formula; symmetry; method; formation energy [eV atom⁻¹]
La1 Pd3 Sn1; Imma; HSE; -0.87